Simulation summary

* TlGeI3 (space group Pnma), Mg substituting for Tl, 1 in 8: r2SCAN unit-cell edge length a 10.29 Å, unit-cell parameter b 4.535 Å, unit-cell edge length c 16.41 Å, change in average atomic volume 1.931 %
* B2 TiCo (space group Pm-3m), Au substituting for Ti, 1 in 16: r2SCAN unit-cell edge length a 2.986 Å, doped-site bond distance d_avg, averaged over the 8 nearest neighbours 2.698 Å, change in average atomic volume -0.185 %
* nevskite (BiSe) (space group P-3m1): r²SCAN+D3(BJ) unit-cell edge length a 4.210 Å, unit-cell edge length c 23.42 Å; vs observed: a = 5.99 Å (298 K)
* SnBiSe3 (space group P21/m): r2SCAN unit-cell edge length a 6.922 Å, unit-cell parameter b 4.064 Å, unit-cell edge length c 10.61 Å, ρ 6.368 g cm⁻³, average nearest-neighbour interatomic distance 2.811 Å, cell angle beta (conventional cell) 99.37 degrees
* MoCrC2 (space group P-3m1): r2SCAN unit-cell edge length a 5.662 Å, unit-cell edge length c 5.451 Å
* Ga4Al2P3As3 (space group P-4m2), Si substitutional on Ga (site 1 of 2), 1 of 16 replaced: r2SCAN unit-cell edge length a 3.947 Å, unit-cell edge length c 16.54 Å, doped-site bond distance d_avg, averaged over the 4 nearest neighbours 2.338 Å, change in average atomic volume -0.309 %
* NbAlC (space group P4/nmm): r2SCAN unit-cell edge length a 3.170 Å, unit-cell edge length c 7.801 Å, ρ 5.587 g cm⁻³, average nearest-neighbour interatomic distance 2.055 Å, minimum distance between any two atoms 2.002 Å
* Mg2Si2PAs3 (space group C2), In substitutional on Mg, 1 of 8 replaced: r2SCAN unit-cell edge length a 11.96 Å, unit-cell parameter b 5.923 Å, unit-cell edge length c 5.889 Å, doped-site bond distance d_avg, averaged over the 4 nearest neighbours 2.662 Å, change in average atomic volume 0.505 %
* Ru2ZnAl3 (space group P4/mmm): r2SCAN unit-cell edge length a 3.107 Å, unit-cell edge length c 8.501 Å
* vacancy-ordered double perovskite Rb2HfCl6, Te substitutional on Hf, 1 of 4 replaced: r2SCAN unit-cell edge length a 10.22 Å, doped-site bond distance d_avg, averaged over the 6 nearest neighbours 2.549 Å, change in average atomic volume 0.844 %
* D024 TiPt3 (space group P63/mmc), Ag substituting for Pt (site 2 of 2), 1 in 24: PBEsol unit-cell edge length a 5.523 Å, unit-cell edge length c 9.017 Å, doped-site bond distance d_avg, averaged over the 12 nearest neighbours 2.778 Å, change in average atomic volume 0.329 %
* Sc4GeBiTe2 (space group P2/m): r2SCAN unit-cell edge length a 7.168 Å, unit-cell parameter b 4.106 Å, unit-cell edge length c 7.171 Å, ρ 5.971 g cm⁻³, average nearest-neighbour interatomic distance 2.833 Å, cell angle beta (conventional cell) 109.2 degrees
* CsKAgSb (space group P21/m), Bi substitutional on Sb, 1 of 8 replaced: HSE06 unit-cell edge length a 6.602 Å, unit-cell parameter b 6.509 Å, unit-cell edge length c 7.557 Å, doped-site bond distance d_avg, averaged over the 2 nearest neighbours 2.779 Å, change in average atomic volume 0.573 %
* SiTeI (space group C2/m), Se substitutional on Te, doped with 16.7% selenium: r²SCAN+D3(BJ) unit-cell edge length a 15.05 Å, unit-cell parameter b 3.867 Å, unit-cell edge length c 7.989 Å, doped-site bond distance d_avg, averaged over the 2 nearest neighbours 2.324 Å, change in average atomic volume -1.872 %
* NbRhSi (space group Pnma), Au substitutional on Rh, 1 of 8 replaced: r2SCAN unit-cell edge length a 6.432 Å, unit-cell parameter b 3.753 Å, unit-cell edge length c 7.347 Å, doped-site bond distance d_avg, averaged over the 4 nearest neighbours 2.500 Å, change in average atomic volume 1.009 %
* Mn3ZnC (space group Pm-3m), Cd substituting for Zn, 1 in 7: r2SCAN unit-cell edge length a 3.985 Å, doped-site bond distance d_avg, averaged over the 12 nearest neighbours 2.867 Å, change in average atomic volume 1.143 %
* W2SeTe3 (space group P21/m): r²SCAN+rVV10 unit-cell edge length a 6.029 Å, unit-cell parameter b 3.483 Å, unit-cell edge length c 14.11 Å, ρ 9.300 g cm⁻³, average nearest-neighbour interatomic distance 2.633 Å, cell angle beta (conventional cell) 90.77 degrees
* CaMg5Cu2 (space group Immm): r2SCAN unit-cell edge length a 4.103 Å, unit-cell parameter b 8.200 Å, unit-cell edge length c 10.23 Å, ρ 2.784 g cm⁻³, average nearest-neighbour interatomic distance 2.741 Å, minimum distance between any two atoms 2.657 Å
* D019 WCo3: PBEsol unit-cell edge length a 5.046 Å, unit-cell edge length c 4.045 Å; vs observed: a = 5.13, c = 4.13 Å (Ni3Sn type (D0_19), X-ray diffraction)
* In3GaAl2N6 (space group R3): HSE06 unit-cell edge length a 5.757 Å, unit-cell edge length c 16.34 Å
* TlZnCl3 (space group Cc): HSE06 unit-cell edge length a 8.545 Å, unit-cell parameter b 10.89 Å, unit-cell edge length c 7.146 Å
* PbSnSSe (space group P21/m), P substitutional on Se, 1 of 8 replaced: r2SCAN unit-cell edge length a 7.298 Å, unit-cell parameter b 4.215 Å, unit-cell edge length c 7.335 Å, doped-site bond distance d_avg, averaged over the 6 nearest neighbours 2.876 Å, change in average atomic volume -3.557 %
* CuHg2BSe4 (space group C2): r2SCAN unit-cell edge length a 8.174 Å, unit-cell parameter b 10.77 Å, unit-cell edge length c 5.780 Å, ρ 7.302 g cm⁻³, average nearest-neighbour interatomic distance 2.277 Å, average bond length from Hg to its 4 closest atoms 2.700 Å
* Zn3SSe2 (space group P3m1): r2SCAN unit-cell edge length a 3.936 Å, unit-cell edge length c 19.39 Å